{"formula": "amorphous In-Ga-Zn oxide (In:Ga:Zn = 3:2:1)", "case": "In atom (bonded to 6 O; 3.85 Å from the defect) at an O vacancy holding one H (charge -1; as H on metal; the missing O was bonded to 1 In, 1 Ga and 1 Zn; nearest metals In at 1.9 Å, Ga at 2.0 Å, Zn at 2.4 Å, In at 2.5 Å and Ga at 3.0 Å)", "xc": "HSE06 on r2SCAN geometries", "remark": "such values missed their lab check, which had only other elements; a learned potential made the glass; it may ionize in a larger cell; metals trap two of the electrons, and in HSE06 such forms are almost never as stable as charge +1; includes a lasting rearrangement of the glass", "quadrupole coupling C_Q of ¹¹⁵In [MHz]": -229}
{"formula": "intermediate formed during Y–O scission of the Y2O3 model cluster YCl2(H2O)-OY(OH)2(H2O) by aqueous HF", "case": "3 further explicit waters, etchant at 1 mol/L, a path on which the metal first binds the new group; at this point: with the bond whole and a new group other than water on the metal", "xc": "ωB97M-V/SMD//B3LYP-D4", "Y-O Wiberg bond order (bond to the leaving group)": 0.47, "intrinsic atomic orbital charge on the central Y [e]": 1.22, "intrinsic atomic orbital charge on the leaving O [e]": -0.82, "Y-F Wiberg bond order (new bond)": 0.53}
{"formula": "rock salt AlN with Li on 8.33% of the cation sites and Ti on 16.7% of the cation sites", "case": "stress-free, one quasi-random Al36Ti8Li4N48 cell", "xc": "r2SCAN+rVV10", "mean Bader charge of Al [e]": 2.54, "mean Bader charge of Li [e]": 0.88, "mean Bader charge of Ti [e]": 2.09, "mean Bader charge of N [e]": -2.33}
{"formula": "dissociation of adsorbed Al(C2H5)3 into adsorbed Al(C2H5)2 and C2H5 on the Al/Co-terminated CoAl(110) surface already bearing 4.4 C2H5 per nm²", "case": "supercell area of 0.91 nm²", "xc": "r2SCAN+rVV10//rev-vdW-DF2", "remark": "the same calculation in rev-vdW-DF2 missed its lab check on clean surfaces' barriers; an adsorbed state may be short-lived; it may split as it lands; the layer rearranges into a higher form than its reference, and a lower one may exist; getting through the layer probably has a higher barrier; the slab's lower magnetic state isn't used", "activation barrier from the adsorbed reactant [eV]": 0.48}